DFT results

When the 151Eu Mössbauer spectrum of EuHo2S4 in Pnma, no. 62 is calculated with DFT-r2SCAN, the chemical isomer shift of europium with respect to EuF3 is -12.6 mm/s, the nuclear quadrupole coupling constant of europium is -2.33 mm/s, the V_zz(Eu) is -1.85 ×10²¹ V/m² and the asymmetry parameter η of the Eu EFG tensor is 0.33.
We ran DFT-r2SCAN on the 151Eu Mössbauer spectrum of Eu2InNbO6 in P2_1/c, no. 14 and found that its chemical isomer shift of europium with respect to EuF3 is -11.2 mm/s, its nuclear quadrupole coupling constant of europium is -12.97 mm/s, its V_zz(Eu) is -10.3 ×10²¹ V/m² and its asymmetry parameter η of the Eu EFG tensor is 0.14.
We ran r²SCAN+rVV10 on the 151Eu Mössbauer spectrum of EuFe2Cl8 in P2/c, no. 13 and found that its chemical isomer shift of europium with respect to EuF3 is -10.0 mm/s, its nuclear quadrupole coupling constant of europium is 3.77 mm/s, its V_zz(Eu) is 3.00 ×10²¹ V/m² and its asymmetry parameter η of the Eu EFG tensor is 0.07.
When the 151Eu Mössbauer spectrum of EuMnSbF in P4/nmm, no. 129 is calculated with DFT-r2SCAN, the chemical isomer shift of europium with respect to EuF3 is -13.2 mm/s, the nuclear quadrupole coupling constant of europium is 7.62 mm/s, the V_zz(Eu) is 6.06 ×10²¹ V/m² and the asymmetry parameter η of the Eu EFG tensor is 0.22.
When the 151Eu Mössbauer spectrum of Ba2EuI6 in P-62m is calculated with r²SCAN+rVV10, the chemical isomer shift of europium with respect to EuF3 is -14.6 mm/s, the nuclear quadrupole coupling constant of europium is -8.13 mm/s, the V_zz(Eu) is -6.47 ×10²¹ V/m² and the asymmetry parameter η of the Eu EFG tensor is 0.00.
We ran DFT-r2SCAN on the 151Eu Mössbauer spectrum of M'-fergusonite europium tantalate and found that its chemical isomer shift of europium with respect to EuF3 is 1.7 mm/s.
When the 151Eu Mössbauer spectrum of EuCuOSe in P4/nmm, no. 129 is calculated with DFT-r2SCAN, the chemical isomer shift of europium with respect to EuF3 is -1.9 mm/s.
When the 151Eu Mössbauer spectrum of CaEuP2O7 in P-1 is calculated with DFT-r2SCAN, the chemical isomer shift of europium with respect to EuF3 is -14.7 mm/s, the nuclear quadrupole coupling constant of europium is -12.91 mm/s, the V_zz(Eu) is -10.3 ×10²¹ V/m² and the asymmetry parameter η of the Eu EFG tensor is 0.83.